{"compound": "OH/H-terminated Si(100)-(2×1), one OH and one H per dimer, with the OH groups all on one side of the row", "system": "etch step (*Si)2(*SiH)Si(OH) + HF(g) + HF(g) → (*Si)2(*SiH)SiF + HF(g) + H2O(g) (HF replacing OH, with a second HF as the proton's relay), 1.18 nm² cell", "method": "ωB97M-V//r2SCAN+rVV10 with a CCSD(T) cluster correction", "remark": "r2SCAN+rVV10 missed its lab check on barriers; a barrierless path may exist; a higher saddle may lie on the way; the saddle covers only a later part of the step; the saddle covers only part of the step", "activation energy of the reverse reaction, measured from the adsorbed products [eV]": 0.66}
{"compound": "2×1-reconstructed Ge(001), otherwise Cl-terminated", "system": "reaction GeH4(g) → GeH3* + H* (dissociative adsorption) at the two atoms of one dimer (bare Ge and bare Ge), 2.56 nm² cell", "method": "rev-vdW-DF2//r2SCAN+rVV10", "remark": "r2SCAN+rVV10 missed its lab check on barriers; other bonds change too; the product isn't quite the equation's", "activation energy of the reverse reaction [eV]": 0.42}
{"compound": "otherwise H-covered Si(001)-2×1, with one Ga atom just under the site", "system": "reaction Ge2H6(g) → GeH3* + GeH3* (dissociative adsorption) at the two atoms of one dimer (bare Si and bare Si), 2.36 nm² cell", "method": "rev-vdW-DF2//r2SCAN+rVV10", "remark": "r2SCAN+rVV10 missed its lab check on barriers; other bonds change too; the product isn't quite the equation's", "activation energy of the reverse reaction [eV]": 0.83}
{"compound": "a Si dangling bond (backed by two O and one Si) near the interface of SiO2 on Si(001) (model 2)", "system": "0.9 Å into the amorphous SiO2 from interface 1, total charge 0, reaction: Si• + H2O → Si-OH + H", "method": "LC-ωPBE", "remark": "one path at one site in one model; the bonds that change differ from those named; not checked against measurements", "reverse reaction barrier [eV]": 0.99}